DFT results

Cu3Au4Zn in I4/mmm was studied in r²SCAN, where its bulk modulus B equals 152 GPa.

Within r²SCAN, Sc6HfZr2 in C2/m (remark: metallic, and in good metals electrons carry most of the heat) is found to have a B/G of 1.85, a longitudinal wave velocity of 4.88 km s⁻¹, a transverse sound velocity of 2.74 km s⁻¹, a mean acoustic wave velocity of 3.04 km s⁻¹, a Debye temperature (Θ<sub>D</sub>) of 314 K and a κ<sub>ph</sub>,min of 0.69 W m⁻¹ K⁻¹.

Within r²SCAN, BaCo4B4 in P42/n is found to have a NN B–B separation of 1.82 angstrom, a distance between the nearest cobalt and boron atoms of 1.99 angstrom and a distance between the nearest barium and boron atoms of 2.87 angstrom.

Within r²SCAN, TiRuP (titanium ruthenium phosphide) in Pnma is found to have an interband imaginary permittivity ε″ at 3 eV of 18 and an interband imaginary permittivity ε″ at 5 eV of 11.